Calculated properties

According to r²SCAN+U+rVV10, a (110) slab of CuO3Si in P4/m has a γ_surf of 0.25 J/m^2. At the DFT (r2SCAN) level, a (100) slab of Lu2MgO6Pt in P21/c shows a γ_surf of 1.85 J/m^2. At the r²SCAN+rVV10 level, the (211) surface of Nb3Al2C in P4132 shows a γ_surf of 2.79 J/m^2. At the DFT (r2SCAN) level, a (11-20) slab of Dy7F3O9 in R3 shows a γ_surf of 1.24 J/m^2. At the DFT (r2SCAN) level, a (110) slab of AlAuMg in F-43m shows a γ_surf of 1.02 J/m^2. At the DFT (r2SCAN) level, a (10-10) slab of Pd5Tl3 in P-3m1 (remark: perhaps lowered by a distortion) shows a γ_surf of 0.84 J/m^2. Experiment gives CaF2 (phase not stated) a surface energy of 0.45 J/m² (78 K). According to r²SCAN+rVV10, a (010) slab of CaF2 in Pnma has a γ_surf of 0.89 J/m^2. At the r²SCAN+rVV10 level, a (211) slab of CsCl-type InRh in Pm-3m shows a γ_surf of 1.68 J/m^2. According to DFT (r2SCAN), the (001) surface of CuHfRuNb7O21 in P1 (remark: may be polar) has a γ_surf of 1.18 J/m^2. According to DFT (r2SCAN), the (10-11) surface of Ba2Pt3Ag6Cd8 in R-3m has a γ_surf of 0.74 J/m^2. According to DFT (r2SCAN), a (-122) slab of As24BeHfMg15P8Si15 in P1 has a γ_surf of 0.78 J/m^2. At the DFT-PBEsol level, a (101) slab of Al2GeHf in I4/mmm shows a γ_surf of 1.47 J/m^2.